| formula | space group | theory | mean atomic volume [A^3/atom] |
|---|---|---|---|
| NiCo2TiSi2 | Pmn21, orthorhombic | DFT (PBEsol) | 11.7 |